vdW-DF-cx predicts that V$_{2}$Rh$_{3}$ [Immm, no. 71] (at 12 gigapascals) has a D(E) averaged from about 0.2 eV below to about 0.2 eV above E$_{F}$ of 1.026 states/eV per atom.

HISS predicts that Ga$_{4}$AlNSb$_{4}$ [R3m, no. 160] has a D(E) averaged from about 0.2 eV below to about 0.2 eV above E$_{F}$ of 0.081 states/eV per atom.

DFT (r2SCAN) gives Sr$_{5}$Mg [P$\bar{6}$m2, no. 187] a D(E) averaged from about 0.2 eV below to about 0.2 eV above E$_{F}$ of 1.320 states/eV per atom, a free-carrier plasma energy averaged over all directions of 2.396 eV, an intraband plasma energy for polarisation parallel to the basal plane of 2.267 eV, a bare c-axis plasma frequency ω$_{p}$,c of 2.634 eV, a ρ × λ (directional average) of 26.85 10⁻¹⁶ Ω m² and a basal-plane ρλ of 29.45 10⁻¹⁶ Ω m².

DFT-PBEsol gives LaRhP [I4$_{1}$md, no. 109] (-2.4% [110] uniaxial strain) a D(E) averaged from about 0.2 eV below to about 0.2 eV above E$_{F}$ of 0.532 states/eV per atom, a strain energy per atom of 4.292 meV per atom and a σ (uniaxial, tension positive) of -2.971 GPa.

DFT (r2SCAN) predicts that InAu$_{2}$Sb [Pmmm, no. 47] (remark: doubtful) has a D(E) averaged from about 0.2 eV below to about 0.2 eV above E$_{F}$ of 0.373 states/eV per atom.

DFT (r2SCAN) predicts that ZrVNi$_{2}$Ge$_{4}$ [P4mm, no. 99] (at the lattice parameters of ZrTiNi$_{2}$Ge$_{4}$) has a D(E) averaged from about 0.2 eV below to about 0.2 eV above E$_{F}$ of 0.521 states/eV per atom, a spin polarization P close to the Fermi level of -23.37 % and a largest atomic spin magnetic moment of 1.196 μB.

WC gives Sc$_{2}$CuSi$_{2}$ [P4/mbm, no. 127] (at the lattice parameters of Sc$_{2}$AgSi$_{2}$) a D(E) averaged from about 0.2 eV below to about 0.2 eV above E$_{F}$ of 0.526 states/eV per atom.

optB88-vdW predicts that La$_{2}$CoNiO$_{6}$ [R$\bar{3}$, no. 148] has a D(E) averaged from about 0.2 eV below to about 0.2 eV above E$_{F}$ of 0.647 states/eV per atom, a spin polarization P close to the Fermi level of -48.83 % and a largest atomic spin magnetic moment of 0.972 μB.

DFT (r2SCAN) gives AgNi$_{2}$Ga [P4/mmm, no. 123] (at the lattice parameters of PdNi$_{2}$Ga) a D(E) averaged from about 0.2 eV below to about 0.2 eV above E$_{F}$ of 0.348 states/eV per atom, a mean Fermi velocity ⟨v$_{F}$⟩ of 3.394 10⁵ m/s and a largest atomic spin magnetic moment of 0.000 μB.

DFT (r2SCAN) predicts that Cu$_{6}$Zn$_{2}$N [Fm$\bar{3}$m, no. 225] has a D(E) averaged from about 0.2 eV below to about 0.2 eV above E$_{F}$ of 0.364 states/eV per atom.

hybrid DFT (HSE06) gives TaV$_{2}$W$_{3}$ [Amm2, no. 38] a D(E) averaged from about 0.2 eV below to about 0.2 eV above E$_{F}$ of 0.677 states/eV per atom.

r2SCAN+SOC predicts that β-NiMn (+4.5% [111] uniaxial strain) has a D(E) averaged from about 0.2 eV below to about 0.2 eV above E$_{F}$ of 0.527 states/eV per atom, a largest atomic spin magnetic moment of 3.879 μB and a magnitude of the largest atomic orbital magnetic moment of 0.048 μB.